Formula; Space group; Functional; Electronic DOS at the Fermi energy [per eV per atom]
Ag2Nb3TeSe6; Amm2, no. 38; DFT-r2SCAN; 0.36
Ca3Zn2Ga2; Pbcm, no. 57; DFT-r2SCAN; 0.36
V2O(BO3); P21/c, no. 14; r2SCAN+U; 0.36
LaSc2MgAu4; R-3m, no. 166; DFT-r2SCAN; 0.53
Sc5Cu4Zn; P4/mmm, no. 123; DFT-r2SCAN; 0.64
Ni2Pd4Zn; C2/m, no. 12; DFT-r2SCAN; 0.83
Sc4AsSe3; Cmmm, no. 65; DFT-r2SCAN; 0.52
CaLaCu2; Amm2, no. 38; DFT-r2SCAN; 0.78
Sr2Ni2In; Cmmm; DFT-r2SCAN; 0.59
NdMn6Ge6; P6/mmm, no. 191; DFT-r2SCAN; 0.35
MgRuAs; P-62m, no. 189; DFT-r2SCAN; 0.31
Ca5Y; P4/mmm, no. 123; DFT-r2SCAN; 1.09
Mg2ZrGa; P4/mmm, no. 123; DFT-r2SCAN; 0.42
MnCo; R-3m, no. 166; DFT-r2SCAN; 0.77
ZnGaAl4; Cmcm, no. 63; DFT-r2SCAN; 0.35
Sc6As5Te; C2/m, no. 12; DFT-r2SCAN; 0.20